DFT results

Q: What does rev-vdW-DF2//r²SCAN+rVV10 give for the reaction SiPh(OMe)3 → SiPh(OMe)2* + OMe* (SiPh(OMe)3 = trimethoxy(phenyl)silane) on clean Mo(110) surface (1.12 nm² of surface per supercell) (remark: not checked against measurements)?
A: The reaction energy to the adsorbed products relative to the separated reactants (annealed surface) is -4.56 eV.

Task: estimate the r²SCAN+rVV10 result for the reaction HfCl4 → HfCl3* + Cl* at a full inhibitor layer of bis(dimethylamino)dimethylsilane (bound by SiMe2(NMe2)2 → SiC6H17N2* + ½ H2; 1.9 per nm²) on clean Ru(0001) surface (1.57 nm² of surface per supercell) (remark: not checked against measurements; the inhibitors move aside, over an unknown barrier).
Answer: ΔE<sub>rxn</sub> (separated reactants → adsorbed products) -1.56 eV